Task: estimate the optPBE-vdW result for CdZnAlIn₃O₈ (space group #160) (remark: doubtful: the cell and its end members may not have kept one structure).
Answer: alloy formation enthalpy from the R3m parent compounds CdZnIn₄O₈ and CdZnAl₄O₈ 60.47 meV atom⁻¹